First-principles data

* a-InGaZnO4 model prepared by cooling at 270 K/ps, O atom (neighbours Ga at 1.91 Å (which has 4 O), Zn at 1.94 Å (3 O), Zn at 2.02 Å (3 O), Zn at 2.21 Å (6 O); 3.03 Å from the defect) at an O vacancy (charge 0; the missing O was bonded to 1 In, 1 Ga and 2 Zn; nearest metals Ga at 1.5 Å, In at 1.9 Å, Zn at 2.2 Å, Zn at 2.5 Å and In at 3.5 Å): r²SCAN with a full core hole (remark: such values missed their lab check; a learned potential made the glass) shift in the O K-edge absorption threshold with respect to the same atom without the defect -0.18 eV, defect-induced shift of the same atom's O K-edge absorption centroid 0.06 eV